ideal beta-cristobalite silicon dioxide was studied in GLLB-SC (remark: doubtful), where its mh* (harmonic average over directions) equals 1.407 m_0.

Within DFT-PBEsol, Sr2Ca2As2O (space group Cmm2) (2 + 2 superlattice) is found to have a mh* (harmonic average over directions) of 0.340 m_0.

Within r2SCAN+D3(BJ), rock-salt SrS (space group Fm-3m) is found to have a mh* (harmonic average over directions) of 0.566 m_0.

Within DFT (LDA), hexagonal LaYBr6 (space group P-6) is found to have a mh* (harmonic average over directions) of 0.804 m_0.